According to PBEsol+DMFT, a (0 1 0) slab of CoNiTe4 (C2/m) (3.8 Å slab) has a largest lasting moment of a d shell in the paramagnet of 0.309 μB, a largest instantaneous moment of a d shell of 1.433 μB and a mass enhancement of the quasiparticles of 1.374. According to r²SCAN+rVV10, Cu2NiSiO5 (C2/m) has a largest spin moment on one atom of 1.699 μB.